DFT results

1. free-standing ZrO₂ slab (parent phase: cubic Fm-3m, orientation: (111), cation layers: 5), H₂O coverage of 2 per 45 Å² on each side: r2SCAN+rVV10 (remark: not checked against measurements; the film left that phase as it relaxed, and what it became depends on the search; sensitive to the arrangement of H) ⟨M–O⟩ bond length of 3-coordinated O at the higher-vacuum-level termination 2.14 Å, average Bader charge of O bonded to 3 cations at the surface with the higher vacuum level -1.33 e, ⟨M–O⟩ bond length of 4-coordinated O at the higher-vacuum-level termination 2.26 Å, average Bader charge of O bonded to 4 cations at the surface with the higher vacuum level -1.35 e, mean bond distance of OH attached to 1 cation on the side with the higher vacuum level 2.01 Å, average Bader charge of OH bonded to 1 cation on the surface with the higher vacuum level -0.65 e
2. polar o-HfO₂ (011) (bulk Pmn2_1, free-standing slab, 5 cation layers), indexed on a 3.4 × 5.1 × 3.8 Å cell, with 4 H2O taken up on each face per 43 Å² cell, faces named by its polarization as cut: r2SCAN+rVV10 (remark: not checked against measurements; the film left that phase as it relaxed, and what it became depends on the search) mean d(M–O_3c) at the P⁻ surface 2.11 Å, mean atoms-in-molecules (AIM) charge per O atom bonded to 3 cations at the negative (P−) polar face -1.32 e, mean d(M–O_4c) at the P⁻ surface 2.18 Å, mean atoms-in-molecules (AIM) charge per O atom bonded to 4 cations at the negative (P−) polar face -1.35 e, mean M–(μ_1-OH) distance on the P− side 2.14 Å, average Bader charge of OH coordinated to 1 cation on the negatively polarized surface -0.69 e